r²SCAN run on In₂O₃ in No. 206, C-type structure, [11-1] shear on the (011) plane, all other stress components zero finished: true shear stress (at 21% shear strain) = 11.7 GPa, true shear stress (at 24.5% shear strain) = 12.6 GPa, true shear stress (at 28% shear strain) = 12.1 GPa
r²SCAN run on InP in No. 216, ordered alloy with Si substituting for 1 of 8 P atoms, neutral In₈P₇Si supercell, space group F-43m, (111)[11-2] shear, all other stress components relaxed finished: true shear stress (at 1.4% shear strain) = 0.25 GPa, true shear stress (at 3.5% shear strain) = 0.62 GPa, true shear stress (at 7% shear strain) = 1.24 GPa, true shear stress (at 10.5% shear strain) = 1.84 GPa, true shear stress (at 14% shear strain) = 2.40 GPa, true shear stress (at 17.5% shear strain) = 2.88 GPa
r²SCAN run on AlMo₃ in No. 223, Cr₃Si prototype, fully relaxed shear in the (001)[010] slip system finished: true shear stress (at 1.4% shear strain) = 1.57 GPa, true shear stress (at 3.5% shear strain) = 3.90 GPa, true shear stress (at 7% shear strain) = 7.70 GPa, true shear stress (at 10.5% shear strain) = 11.3 GPa, true shear stress (at 14% shear strain) = 14.7 GPa, true shear stress (at 17.5% shear strain) = 17.6 GPa
r²SCAN run on TiSi₂ in No. 63, C49 structure, axes a < c < b, shear on (010) along [100], all other stresses relaxed finished: true shear stress (at 1.4% shear strain) = 1.68 GPa, true shear stress (at 3.5% shear strain) = 4.17 GPa, true shear stress (at 7% shear strain) = 8.11 GPa, true shear stress (at 10.5% shear strain) = 11.6 GPa, true shear stress (at 14% shear strain) = 14.3 GPa, true shear stress (at 17.5% shear strain) = 16.3 GPa
r²SCAN run on HfN in Fm-3m, in shear on (110) along [1-10], other stresses relaxed (remark: past the first instability in r2SCAN) finished: true shear stress (at 10.5% shear strain) = 23.6 GPa, true shear stress (at 14% shear strain) = 27.0 GPa, true shear stress (at 16.2% shear strain) = 27.3 GPa, true shear stress (at 17.5% shear strain) = 27.2 GPa, true shear stress (at 19.2% shear strain) = 26.6 GPa, true shear stress (at 21% shear strain) = 26.0 GPa
PBEsol run on SiC in No. 216, under (110)[1-10] shear, all other stress components relaxed finished: true shear stress (at 1.4% shear strain) = 1.76 GPa, true shear stress (at 3.5% shear strain) = 4.39 GPa, true shear stress (at 7% shear strain) = 8.62 GPa, true shear stress (at 10.5% shear strain) = 12.6 GPa, true shear stress (at 14% shear strain) = 16.2 GPa, true shear stress (at 17.5% shear strain) = 19.5 GPa
PBEsol run on GaP in F-43m, in shear on (111) along [11-2], other stresses relaxed finished: true shear stress (at 1.4% shear strain) = 0.60 GPa, true shear stress (at 3.5% shear strain) = 1.45 GPa, true shear stress (at 7% shear strain) = 2.73 GPa, true shear stress (at 10.5% shear strain) = 3.84 GPa, true shear stress (at 14% shear strain) = 4.77 GPa, true shear stress (at 17.5% shear strain) = 5.53 GPa
RPBE run on ZrC in No. 225, under (111)[11-2] shear, all other stress components relaxed (remark: past the first instability in r2SCAN) finished: true shear stress (at 38.5% shear strain) = 44.2 GPa, true shear stress (at 42% shear strain) = 44.7 GPa, true shear stress (at 45.5% shear strain) = 44.5 GPa, true shear stress (at 49% shear strain) = 43.5 GPa
PBEsol run on GaAs in No. 216, ordered alloy with Si substituting for 1 of 8 Ga atoms, neutral Ga₇SiAs₈ supercell, space group F-43m, (111)[11-2] shear, all other stress components relaxed finished: true shear stress (at 42% shear strain) = 3.96 GPa
r²SCAN run on AlCo in No. 221, under (112)[-1-11] shear, all other stress components relaxed finished: true shear stress (at 1.4% shear strain) = 1.66 GPa, true shear stress (at 3.5% shear strain) = 3.85 GPa, true shear stress (at 7% shear strain) = 6.87 GPa, true shear stress (at 10.5% shear strain) = 9.28 GPa, true shear stress (at 14% shear strain) = 11.2 GPa, true shear stress (at 17.5% shear strain) = 12.6 GPa
r²SCAN run on In in I4/mmm, body-centred tetragonal structure, in shear on (011) along [1-11], other stresses relaxed (remark: in r2SCAN the structure is unstable, or nearly so, even before it's strained; so low a stress is rough, and there may be a later peak) finished: true shear stress (at 7.9% shear strain) = 0.21 GPa, true shear stress (at 8.8% shear strain) = 0.19 GPa, true shear stress (at 10.5% shear strain) = 0.03 GPa
RPBE run on InSb in F-43m, in shear on (111) along [1-10], other stresses relaxed finished: true shear stress (at 21% shear strain) = 2.53 GPa, true shear stress (at 24.5% shear strain) = 2.71 GPa, true shear stress (at 28% shear strain) = 2.84 GPa, true shear stress (at 30% shear strain) = 2.86 GPa, true shear stress (at 31.5% shear strain) = 2.86 GPa, true shear stress (at 33.2% shear strain) = 2.78 GPa
RPBE run on CoSi₂ in No. 225, fluorite, sheared on the (111) plane in the [1-10] direction, all other stresses relaxed to zero finished: true shear stress (at 1.4% shear strain) = 0.71 GPa, true shear stress (at 3.5% shear strain) = 1.75 GPa, true shear stress (at 7% shear strain) = 3.41 GPa, true shear stress (at 10.5% shear strain) = 4.82 GPa
RPBE run on BeO in No. 186, wurtzite, (10-10)[-12-10] shear, all other stress components relaxed finished: true shear stress (at 21% shear strain) = 24.1 GPa, true shear stress (at 24.5% shear strain) = 25.7 GPa, true shear stress (at 28% shear strain) = 26.5 GPa, true shear stress (at 31.5% shear strain) = 26.5 GPa, true shear stress (at 35% shear strain) = 25.7 GPa
RPBE run on Sn₅Cu₆ in No. 15, η′-phase structure, axes b < c < a, β = 98°, in shear on (100) along [010], other stresses relaxed finished: true shear stress (at 1.4% shear strain) = 0.45 GPa, true shear stress (at 3.5% shear strain) = 1.09 GPa, true shear stress (at 7% shear strain) = 2.11 GPa, true shear stress (at 10.5% shear strain) = 3.19 GPa, true shear stress (at 14% shear strain) = 4.09 GPa, true shear stress (at 17.5% shear strain) = 4.45 GPa
RPBE run on IrO₂ in No. 136, rutile-type structure, shear on (001) along [010], other stresses relaxed finished: true shear stress (at 21% shear strain) = 22.5 GPa, true shear stress (at 24.5% shear strain) = 26.0 GPa, true shear stress (at 28% shear strain) = 29.3 GPa, true shear stress (at 31.5% shear strain) = 32.2 GPa, true shear stress (at 35% shear strain) = 34.4 GPa, true shear stress (at 36.8% shear strain) = 35.1 GPa
RPBE run on VN in Fm-3m, in shear on (111) along [11-2], other stresses relaxed (remark: in r2SCAN the structure is unstable, or nearly so, even before it's strained) finished: true shear stress (at 1.4% shear strain) = 2.39 GPa, true shear stress (at 3.5% shear strain) = 5.89 GPa, true shear stress (at 7% shear strain) = 11.2 GPa, true shear stress (at 10.5% shear strain) = 14.7 GPa, true shear stress (at 14% shear strain) = 17.3 GPa, true shear stress (at 17.5% shear strain) = 20.8 GPa
RPBE run on RuSi in No. 221, constant hydrostatic P = −2 GPa, (110)[001] shear, other σ_ij relaxed, stress and strain referenced to the state under P alone (remark: past the first instability in r2SCAN) finished: true shear stress (at 14% shear strain) = 10.1 GPa, true shear stress (at 17.5% shear strain) = 11.9 GPa, true shear stress (at 21% shear strain) = 13.0 GPa, true shear stress (at 24.5% shear strain) = 13.5 GPa, true shear stress (at 28% shear strain) = 13.7 GPa, true shear stress (at 31.5% shear strain) = 13.7 GPa
PBEsol run on Al₃Pd₂ in No. 164, D5₁₃ structure, (10-11)[-12-10] shear, all other stress components relaxed (remark: the indices depend on the axes' setting, which may be turned 180° about c from the usual one) finished: true shear stress (at 21% shear strain) = 12.2 GPa
r²SCAN run on CdSe in No. 216, under (111)[1-10] shear, all other stress components relaxed finished: true shear stress (at 38.5% shear strain) = 2.06 GPa
RPBE run on Ru in No. 225, under (111)[-1-12] shear, all other stress components relaxed (remark: past the first instability in r2SCAN) finished: true shear stress (at 28% shear strain) = 27.7 GPa
r²SCAN run on SiO₂ in No. 92, low cristobalite, (001)[010] shear, all other stress components relaxed finished: true shear stress (at 6.1% shear strain) = 4.36 GPa, true shear stress (at 6.6% shear strain) = 4.47 GPa
RPBE run on ScN in Fm-3m, in shear on (110) along [1-10], other stresses relaxed (remark: past the first instability in r2SCAN) finished: true shear stress (at 28% shear strain) = 18.4 GPa, true shear stress (at 31.5% shear strain) = 18.0 GPa
rev-vdW-DF2 run on BN in P63/mmc, layered hexagonal structure, in shear on (0001) along [2-1-10], other stresses relaxed finished: true shear stress (at 1.4% shear strain) = 0.08 GPa, true shear stress (at 3.5% shear strain) = 0.18 GPa, true shear stress (at 7% shear strain) = 0.32 GPa, true shear stress (at 8.8% shear strain) = 0.35 GPa, true shear stress (at 10.5% shear strain) = 0.36 GPa, true shear stress (at 12.2% shear strain) = 0.36 GPa